B2GP-PLYP-D3(BJ)//ωB97X-D3(BJ) run on gas-phase negative ion formation via e⁻ + ZrCl2Br2 → ZrCl2Br⁻ + Br (remark: not checked against measurements; a ground state's spin is unsure) finished: thermochemical threshold energy at 0 K = 2.99 eV
r2SCAN on r2SCAN+rVV10 geometries run on (111)-oriented TiN with O on every N site of the next growth layer and H attached to one of every three such O atoms, adsorbed product of the step O-H* + MoO2Cl2 → O-MoO2Cl* + HCl, adsorbed at an areal density of 1.08/nm² (remark: an idealized termination; the product may have lower forms) finished: work function with the adsorbate = 4.73 eV
r2SCAN run on copper (Cu) (Fm-3m, No. 225), free-standing (111) slab, 1.86 nm thick,, 9 atomic layers thick, top surface covered by an ordered hydrogen overlayer at 9 atoms nm⁻² finished: height of H above the film's highest atom = 0.85 Å, shortest distance from adsorbed H to Cu = 1.70 Å
RPBE run on Ti adatom on Al-terminated L10 TiAl(111), unreconstructed, termination with the lowest surface energy (remark: not checked against measurements; may include the magnetism of the slab's underside; uses lower magnetic states in which it wasn't relaxed; this ideal face wouldn't be stable in equilibrium) finished: effective formation energy (against the bulk, stoichiometric crystal at 300 °C) = -0.10 eV
HSE06 on r2SCAN geometries run on InGaZnO4 (amorphous, quench rate = 270 K/ps), In atom (bonded to 5 O; 3.53 Å from the defect) at an O vacancy (charge 0; the missing O was bonded to 2 In and 2 Zn; nearest metals In at 1.4 Å, Zn at 2.0 Å, Zn at 2.0 Å, Zn at 3.3 Å and Ga at 3.3 Å) (remark: such values missed their lab check, which had only other elements; a learned potential made the glass; the structure isn't a minimum in HSE06; includes a lasting rearrangement of the glass) finished: quadrupole coupling C_Q of ¹¹⁵In = -184 MHz
HSE06 run on w-GaN with 16.7% Sc on the cation sublattice, ordered as complete columns parallel to c, relaxed lattice, Ga40Sc8N48 simulation cell (remark: not checked against measurements) finished: longitudinal sound speed along c at open circuit = 7.74 km/s
PBEsol run on polar orthorhombic (Pca21) Hf0.5Zr0.5O2 with La on 12.5% of the cation sites and compensating vacancies on 3.12% of the O sites, single-domain (001) epitaxial film at 0% in-plane biaxial strain, single Hf14Zr14La4O62 SQS, 1 ∥ long axis, 3 ∥ polarization defined relative to the fluorite phase (remark: not checked against measurements) finished: piezoelectric constant d33,f of a clamped film (along its normal) = -1.73 pm/V
r2SCAN run on rhodium aluminide (RhAl) (Pm-3m, No. 221), Ru substituting for Al at the (110) antiphase boundary, 1/2[1-11] translation, with the structure then moved off ideal parallel to the fault plane finished: magnetic moment of Ru (on the site nearest the fault plane) = 1.50 μB, magnetic moment of Ru (far from the fault) = 1.96 μB
r2SCAN-D4//ωB97X-D3(BJ) run on gas-phase negative ion formation via e⁻ + MoO2F2 → MoO2F⁻ + F (remark: not checked against measurements) finished: thermochemical threshold energy at 0 K = 3.73 eV
HSE06-D3(BJ)//r2SCAN+rVV10 run on hydroxylated α-cristobalite SiO2(101) (4.9 single silanols/nm²), reaction O-H* + MoOCl4 → O-MoCl4(OH)*, lateral cell area: 1.63 nm² (remark: not checked against measurements) finished: reaction energy (from the separated reactants to the adsorbed products) = -0.36 eV
rev-vdW-DF2//r2SCAN+rVV10 run on amorphous Si3N4 surface bearing 4.3 fluorine atoms and 4.3 NH groups per square nanometer, etch step (*N)SiF3 + HF(g) + HF(g) → *NH + HF(g) + SiF4(g) (HF breaking the last Si-N back bond, with a second HF as the proton's relay; once the site has reacted with 2 HF), reacting Si initially has nearest neighbors F at 1.57, 1.57 and 1.58 Å and N at 1.68 Å and loses its bond to the one at 1.68 Å, 1.16 nm² cell (remark: not checked against measurements; a lower adsorbed state, with the proton already passed, may exist; one patch of a glass that a learned potential made; one site of one small amorphous model; the reference surface relaxed to a lower form; the surface is metastable, as it has a lower form) finished: co-adsorption energy of both molecules before reaction (negative if bound) = -0.95 eV
r2SCAN+rVV10 run on P21/c monoclinic phase of ZrO2 with Sc dopants on 12.5% of cation sites and Ta co-dopants on 12.5%, fully relaxed, single Zr24Sc4Ta4O64 SQS (remark: not checked against measurements) finished: shortest edge of the pseudocubic cell = 5.095 Å, middle edge of the pseudocubic cell = 5.199 Å, longest edge of the pseudocubic cell = 5.259 Å
r2SCAN+rVV10 run on oxygen-deficient m-Hf0.25Zr0.75O2, S.G. P21/c, 6.25% of the oxygen sublattice vacant without charge compensation, fully relaxed, single Zr24Hf8O60 SQS finished: density = 6.872 g/cm³, effective polar phonon frequency = 356 cm-1
r2SCAN run on Si-doped tetragonal ZrO2 (P42/nmc) with 6.25% of the cation sites substituted, in-plane lattice fixed to the polar phase's (111) plane at -1% biaxial strain, most stable orientation of this phase, one Zr30Si2O64 special quasirandom structure (remark: the same calculation in r2SCAN+rVV10 missed its lab check; the tetragonal cell is distorted, and is tetragonal only on average; functionals disagree widely) finished: mean static permittivity (at fixed strain) = 98.9, static permittivity normal to the film (at fixed strain, with its fourfold axis at about 55° to the film's normal) = 131.7, lowest principal static permittivity (at fixed strain) = 19.6, middle principal static permittivity (at fixed strain) = 48.5, highest principal static permittivity (at fixed strain) = 228.5
scalar-relativistic r2SCAN run on isolated neutral P–Sb atom pair, lowest electronic state found, relative to the separated-atom limit (remark: not checked against measurements) finished: interaction energy (0.7 Å apart) = 508.8 eV, interaction energy (0.8 Å apart) = 308.8 eV, interaction energy (0.9 Å apart) = 193.2 eV, interaction energy (1 Å apart) = 125.3 eV, interaction energy (1.1 Å apart) = 83.33 eV, interaction energy (1.2 Å apart) = 55.87 eV
scalar-relativistic MP2 run on an isolated pair of neutral Rh and Os atoms, lowest electronic state found, relative to the separate atoms (remark: not checked against measurements; lacks spin-orbit coupling, which matters here; less sure, as one determinant describes the pair poorly) finished: interaction energy (2 Å apart) = -3.429 eV, interaction energy (2.2 Å apart) = -2.127 eV
rev-vdW-DF2//r2SCAN+rVV10 run on amorphous MoO3 with 4.1 OH/nm² (model of the native oxide on Mo), reaction O-H* + HfCl4 → O-HfCl3* + HCl at a full inhibitor layer of butanethiol (bound by BuSH + OH* → C4H9S* + H2O; 4.1 per nm²), less one molecule per cell,, lateral cell area: 1.46 nm² (remark: not checked against measurements; from a constrained structure, not a true saddle; one patch of a glass that a learned potential made; the products lie above the transition state) finished: transition-state energy (relative to the separated reactants) = -0.59 eV, shift of the transition-state energy by the inhibitor (inhibited less uninhibited surface, each at its best site) = -0.10 eV
HSE06 run on vacancy–substitutional complex V_S–Co_Mo in a freestanding 2H-MoS2 sheet (remark: a hybrid suits the metal reservoir poorly; a lower bound, as the guest's own compounds aren't counted; not checked against measurements) finished: formation energy when neutral (Mo-rich, with Co from hcp Co) = 4.07 eV, formation energy when neutral (S-rich, with Co from hcp Co) = 2.61 eV
r2SCAN+rVV10 run on Co(0001)/w-Al0.75Sc0.25N(0001)/Co(0001) junction in short circuit, t = 8 cation layers, cation-ordered alloy (minority species in zigzag chains), Co (hcp) lattice-matched to the film by straining the metal, abrupt monodomain model (remark: not checked against measurements) finished: mean out-of-plane polar cation-anion offset in the bulk = 0.55 Å
transition-state theory on r2SCAN+rVV10 (no better than guessing on published processes) run on clean Ru(0001) surface versus an a-SiO2 surface with 4.1 OH groups per nm², initial uptake of RuO4 after the inhibitor butanal (100 Pa; a layer with a one-molecule gap in each cell wherever it stays), under 10 Pa of precursor (remark: this method missed its lab check on sticking probabilities; first steps on ideal surfaces, not a film's selectivity; one patch of a glass that a learned potential made; the limits are for a further step that takes 1 s or no time; the slab has a lower form; this approach missed its lab check on selectivity; uptake on Ru(0001) may be too high) finished: lower limit of log10 of the uptake rate on Ru(0001) over that on SiO2 (150 °C) = 11.3, lower limit of log10 of the uptake rate on Ru(0001) over that on SiO2 (250 °C) = 10.0, lower limit of log10 of the uptake rate on Ru(0001) over that on SiO2 (350 °C) = 9.1, upper limit of log10 of the uptake rate on Ru(0001) over that on SiO2 (150 °C) = 23.4, upper limit of log10 of the uptake rate on Ru(0001) over that on SiO2 (250 °C) = 22.0, upper limit of log10 of the uptake rate on Ru(0001) over that on SiO2 (350 °C) = 21.1
r2SCAN run on elemental silicon (Si) (Fd-3m, No. 227), ordered Be-for-Si substitution (1 per 16 Si sites), charge-neutral Si15Be cell with F-43m symmetry, sheared on the (111) plane in the [11-2] direction, remaining stresses relaxed to zero finished: volume change (at 42% shear strain) = -6.3 %
r2SCAN+rVV10 run on initially clean Mo(100) after adsorption of 30.3 F atoms per nm², lateral cell area of 0.79 nm² (remark: a rebuilt layer, which a real surface needn't reach; its electronic state is in doubt; r2SCAN+rVV10's magnetism here may be an artefact; this method missed its lab check on level shifts) finished: work function = 6.58 eV, change in work function from the unmodified surface = 2.43 eV
PBEsol run on (In, Sb) co-doped rutile TiO2 with 2 In and 2 Sb on Ti sites in 8 formula units, lowest-energy configuration in the search, zero-stress geometry, symmetry Cm, a ≤ b along the parent rutile axes (remark: the same calculation in PBEsol on the r2SCAN+rVV10 structure missed its lab check) finished: optical permittivity along a = 5.41, optical permittivity along b = 5.41, optical permittivity along c = 6.31
r2SCAN run on Si vacancy near the pseudomorphic Si0.5Ge0.5/Si(001) interface, 7.7 Å into the Si0.5Ge0.5 from interface 1, at a site bonded to 2 Ge + 2 Si, Fermi level at the VBM of Si0.5Ge0.5, against Si (remark: one site in one model; not checked against measurements) finished: formation energy (charge 0) = 2.92 eV, formation energy (charge -1) = 3.10 eV, formation energy (charge -2) = 3.51 eV
PBE0-D3(BJ) run on gas-phase reaction Rh(Me-amd)(CO)2 → Rh(CO)2 + Me-amd, Me-amd: N,N'-dimethylacetamidinate (remark: not checked against measurements) finished: reaction enthalpy at 298 K = 363.1 kJ/mol, reaction entropy at 298 K and 1 bar = 196 J/(mol K)
LAK + Boltzmann transport run on clean HfSi(010) surface (FeB-type structure), primitive surface mesh (remark: the same calculation in r2SCAN missed its lab check on pure metals) finished: diffuseness 1 - p of electron scattering (share of drift momentum lost, 0 if specular) = 0.349, added resistivity times thickness per surface of a thick film (averaged over current directions) = 23.66 μΩ cm nm, added resistivity times thickness per surface of a thick film (current along [001]) = 27.63 μΩ cm nm, added resistivity times thickness per surface of a thick film (current along [100]) = 19.46 μΩ cm nm, diffuseness 1 - p of electron scattering (share of drift momentum lost, 0 if specular) (before relaxation) = 0.361, added resistivity times thickness per surface of a thick film (if it were fully diffuse) = 67.74 μΩ cm nm
r2SCAN+rVV10 run on hydrogenated amorphous SiC with 42 atomic percent hydrogen (simulated as Si40C44H60), reaction Si-CH3 + HCl → Si-Cl + CH4 of one molecule with one Si-CH3 bond, at the bond with the lowest-energy activated complex found (remark: barely checked against measurements; the glass is a bond-switching model; probably about 0.2 eV too low, to judge by coupled cluster on molecules) finished: activation barrier (from the molecule's lowest state beside the bond) = 0.97 eV
PBEsol run on superlattice of alternating rutile TiO2 and SnO2 layers in the (100) orientation, alternating 3 and 1 cation planes, zero stress, space group P2 (remark: not checked against measurements) finished: lowest zone-center optical phonon (48-atom cell, no LO-TO splitting) = 68 cm-1, highest zone-center optical phonon (48-atom cell, no LO-TO splitting) = 791 cm-1
HSE06 on r2SCAN+rVV10 geometries run on AbA BcB CaC AbA BcB CaC AbA polytype of 7-layer WS2, anion positions in capital letters, lowest atomic plane first (remark: not checked against measurements) finished: share of the conduction band minimum on layer 4 from the bottom = 0.00 %, share of the conduction band minimum on layer 5 from the bottom = 0.00 %, share of the conduction band minimum on layer 6 from the bottom = 0.00 %, share of the conduction band minimum on layer 7 from the bottom = 0.00 %
r2SCAN+rVV10 run on SiHMe3 adsorbed on bare Ti(0001), adsorbed without dissociation, 0.84/nm² (remark: the slab's magnetism is unchecked; the slab's magnetism is probably much exaggerated; at best metastable, as a reacted form is lower in r2SCAN+rVV10) finished: shortest bond from adsorbate H to surface Ti = 2.08 Å, largest change in Si-H bond length on adsorption = 0.133 Å
LAK on r2SCAN geometries run on amorphous In-Ga oxide (In:Ga = 1:1), O atom (neighbours Ga at 1.94 Å (which has 4 O), Ga at 2.04 Å (5 O), In at 2.05 Å (3 O); 3.24 Å from the defect) at an O vacancy holding one H (charge 0; as H on metal; the missing O was bonded to 3 Ga; nearest metals Ga at 1.8 Å, In at 2.0 Å, Ga at 2.7 Å, Ga at 3.3 Å and Ga at 3.4 Å) (remark: not checked against measurements; a learned potential made the glass; this form is never the stable one in HSE06) finished: isotropic ¹⁷O hyperfine coupling = -20.5 MHz, principal ¹⁷O hyperfine value (smallest in size) = -11.0 MHz, principal ¹⁷O hyperfine value (middle in size) = -11.2 MHz, principal ¹⁷O hyperfine value (largest in size) = -39.1 MHz
PBE0-D3(BJ)//ωB97X-D3(BJ) run on gaseous NEt3, name: triethylamine finished: vertical ionization energy = 7.79 eV, adiabatic ionization energy = 7.16 eV